Simulation summary

* pyrochlore Ce2La2O7: r2SCAN meta-GGA shear modulus 65 GPa, modulus of elasticity 168 GPa
* Hf2S4Tl in P2/c: r2SCAN meta-GGA shear modulus 21 GPa, modulus of elasticity 54 GPa
* Ba6RuSn2 in Fm-3m: r2SCAN+rVV10 shear modulus 15 GPa, modulus of elasticity 36 GPa
* AlGa2InO6 in C2/c: r2SCAN+rVV10 shear modulus 79 GPa, modulus of elasticity 207 GPa
* Sc2HfGeSe6 in R-3: r2SCAN meta-GGA shear modulus 30 GPa, modulus of elasticity 72 GPa
* TaVNiPt5 in P4/mmm: r2SCAN meta-GGA shear modulus 111 GPa, modulus of elasticity 290 GPa
* Tl2SbF7 in P-1: r2SCAN meta-GGA shear modulus 6 GPa, modulus of elasticity 15 GPa
* GaS15Se3TaW8 in P-3m1: r2SCAN+rVV10 shear modulus 35 GPa, modulus of elasticity 85 GPa
* KZr2O2N in P63mc: r2SCAN meta-GGA shear modulus 90 GPa, modulus of elasticity 223 GPa
* CuMg2 in Fddd: r2SCAN meta-GGA shear modulus 33 GPa, modulus of elasticity 83 GPa
* BaC2Ni in I-4m2: DFT (PBEsol) shear modulus 22 GPa, modulus of elasticity 59 GPa
* Er5Rh2B8 in P-3m1: r2SCAN meta-GGA shear modulus 97 GPa, modulus of elasticity 241 GPa